| formula | space group | method | remark | energy of formation [eV/atom] |
|---|---|---|---|---|
| NaMg2AlSe2S2 | Fmm2 | LDA | doubtful: it includes the strain energy of another functional's geometry | -1.24 |